Within GFN1-xTB (tight binding), In7P6As in Imm2, orthorhombic (-1% uniaxial strain parallel to [001]) is found to have a strain energy per atom of 0.366 meV/atom and a σ_uniaxial (tensile > 0) of -0.435 GPa.
Within rev-vdW-DF2, TaOCl3 in P42/mnm (at 1.5 GPa) is found to have a hole conductivity effective mass (directional harmonic mean) of 1.422 m_e.
Within r2SCAN+D3(BJ), Tl4C2TeSe in R3m, rhombohedral is found to have an average volume per atom of 26 Å^3/atom.
Within CHGNet 0.3.0 (machine-learned potential), Sr2ZrNbO6 in I4/m, tetragonal (+2.4% (100) biaxial strain) is found to have a strain energy per atom of 8.675 meV/atom and a ⟨σ_∥⟩ (tension positive) of 3.896 GPa.
HfWCSi in R3m, rhombohedral (-2% (0001) biaxial strain) was studied in rSCAN, where its electronic density of states near the Fermi level (within about 0.2 eV) equals 0.524 states/eV per atom and its ⟨v_F⟩ equals 4.182 10⁵ m/s.
A two-dimensional structure of zinc thioaluminate was studied in DFT-PBEsol, where its electron affinity equals 3.6 eV.
Within DFT (LDA), CsCl-type AgLi is found to have an electronic density of states near the Fermi level (within about 0.2 eV) of 0.297 states/eV per atom and a ⟨v_F⟩ of 9.046 10⁵ m/s.
HfTiZr2O8 in P-1, triclinic (+3% biaxial (001) strain at constant perpendicular cell length) was studied in DFT-PBEsol, where its calculated band gap equals 2.4 eV.